Computed values

transition-state theory on r2SCAN-D4//PBE0-D3(BJ) gives the gas-phase reaction B(NEt2)3 + H2S → B(NEt2)2(SH) + HNEt2 (remark: not checked against measurements; the barrier from the reactants' complex may be much higher) a log10 of the rate per molecule in s⁻¹ under 100 Pa of the co-reactant (200 °C) of -5.7, a log10 of the rate per molecule in s⁻¹ under 100 Pa of the co-reactant (300 °C) of -4.3 and a log10 of the rate per molecule in s⁻¹ under 100 Pa of the co-reactant (400 °C) of -3.2.

transition-state theory on ωB97M(2)//PBE0-D3(BJ) gives the gas-phase reaction Co(iPr-amd)2 + NH3 → Co(NH2)(iPr-amd) + HiPr-amd (iPr-amd: N,N'-diisopropylacetamidinato) (remark: not checked against measurements; the saddle lies below the separated products; the reactants first form a complex; the barrier from the reactants' complex may be much higher) a log10 of the rate per molecule in s⁻¹ under 100 Pa of the co-reactant (200 °C) of -1.3, a log10 of the rate per molecule in s⁻¹ under 100 Pa of the co-reactant (300 °C) of 0.8 and a log10 of the rate per molecule in s⁻¹ under 100 Pa of the co-reactant (400 °C) of 1.8.

transition-state theory on ωB97M(2)//PBE0-D3(BJ) gives the gas-phase reaction ZrBr4 + H2O → ZrBr3(OH) + HBr (remark: not checked against measurements; the barrier from the reactants' complex may be much higher) a log10 of the rate per molecule in s⁻¹ under 100 Pa of the co-reactant (200 °C) of 0.6, a log10 of the rate per molecule in s⁻¹ under 100 Pa of the co-reactant (300 °C) of 1.1 and a log10 of the rate per molecule in s⁻¹ under 100 Pa of the co-reactant (400 °C) of 1.5.

transition-state theory on CCSD(T)//PBE0-D3(BJ) predicts that the gas-phase reaction MoF5 + SiH4 → MoHF4 + SiH3F (remark: not checked against measurements) has a log10 of the rate per molecule in s⁻¹ under 100 Pa of the co-reactant (200 °C) of -2.6, a log10 of the rate per molecule in s⁻¹ under 100 Pa of the co-reactant (300 °C) of -1.7 and a log10 of the rate per molecule in s⁻¹ under 100 Pa of the co-reactant (400 °C) of -1.1.

transition-state theory on ωB97M-V//PBE0-D3(BJ) gives the gas-phase reaction WO2Cl2 + SiH4 → WO2HCl + SiH3Cl (remark: not checked against measurements) a log10 of the rate per molecule in s⁻¹ under 100 Pa of the co-reactant (200 °C) of -8.8, a log10 of the rate per molecule in s⁻¹ under 100 Pa of the co-reactant (300 °C) of -6.8 and a log10 of the rate per molecule in s⁻¹ under 100 Pa of the co-reactant (400 °C) of -5.3.

transition-state theory on CCSD(T)//PBE0-D3(BJ) predicts that the gas-phase reaction Al(tBu)3 + HF → Al(tBu)2F + isobutane (remark: not checked against measurements; the reactants first form a complex; the barrier from the reactants' complex may be much higher) has a log10 of the rate per molecule in s⁻¹ under 100 Pa of the co-reactant (200 °C) of 5.0, a log10 of the rate per molecule in s⁻¹ under 100 Pa of the co-reactant (300 °C) of 4.6 and a log10 of the rate per molecule in s⁻¹ under 100 Pa of the co-reactant (400 °C) of 4.3.

transition-state theory on ωB97M-V//PBE0-D3(BJ) predicts that the gas-phase reaction MoCl5 + HF → MoFCl4 + HCl (remark: not checked against measurements; the barrier from the reactants' complex may be much higher) has a log10 of the rate per molecule in s⁻¹ under 100 Pa of the co-reactant (200 °C) of 0.6, a log10 of the rate per molecule in s⁻¹ under 100 Pa of the co-reactant (300 °C) of 1.0 and a log10 of the rate per molecule in s⁻¹ under 100 Pa of the co-reactant (400 °C) of 1.3.

transition-state theory on ωB97M(2)//PBE0-D3(BJ) gives the gas-phase reaction Se(NEtMe)2 + H2O → Se(NEtMe)(OH) + HNEtMe (remark: not checked against measurements; the barrier from the reactants' complex may be much higher) a log10 of the rate per molecule in s⁻¹ under 100 Pa of the co-reactant (200 °C) of -11.8, a log10 of the rate per molecule in s⁻¹ under 100 Pa of the co-reactant (300 °C) of -9.4 and a log10 of the rate per molecule in s⁻¹ under 100 Pa of the co-reactant (400 °C) of -7.7.

transition-state theory on PBE0-D3(BJ) gives the gas-phase reaction Ti(OtBu)4 + H2O → Ti(OH)(OtBu)3 + tBuOH (remark: not checked against measurements; the barrier from the reactants' complex may be much higher) a log10 of the rate per molecule in s⁻¹ under 100 Pa of the co-reactant (200 °C) of -1.6, a log10 of the rate per molecule in s⁻¹ under 100 Pa of the co-reactant (300 °C) of -1.1 and a log10 of the rate per molecule in s⁻¹ under 100 Pa of the co-reactant (400 °C) of -0.7.

transition-state theory on CCSD(T)//PBE0-D3(BJ) predicts that the gas-phase reaction As(NMe2)3 + NH3 → As(NH2)(NMe2)2 + HNMe2 (remark: not checked against measurements; the barrier from the reactants' complex may be much higher) has a log10 of the rate per molecule in s⁻¹ under 100 Pa of the co-reactant (200 °C) of -13.1, a log10 of the rate per molecule in s⁻¹ under 100 Pa of the co-reactant (300 °C) of -10.4 and a log10 of the rate per molecule in s⁻¹ under 100 Pa of the co-reactant (400 °C) of -8.5.

transition-state theory on ωB97M(2)//PBE0-D3(BJ) predicts that the gas-phase reaction TiCl4 + SiH4 → TiHCl3 + SiH3Cl (remark: not checked against measurements) has a log10 of the rate per molecule in s⁻¹ under 100 Pa of the co-reactant (200 °C) of -10.5, a log10 of the rate per molecule in s⁻¹ under 100 Pa of the co-reactant (300 °C) of -8.0 and a log10 of the rate per molecule in s⁻¹ under 100 Pa of the co-reactant (400 °C) of -6.2.

transition-state theory on ωB97M(2)//PBE0-D3(BJ) predicts that the gas-phase reaction SiH3Me + H2O → SiH3(OH) + CH4 (remark: not checked against measurements; the barrier from the reactants' complex may be much higher) has a log10 of the rate per molecule in s⁻¹ under 100 Pa of the co-reactant (200 °C) of -18.7, a log10 of the rate per molecule in s⁻¹ under 100 Pa of the co-reactant (300 °C) of -14.9 and a log10 of the rate per molecule in s⁻¹ under 100 Pa of the co-reactant (400 °C) of -12.2.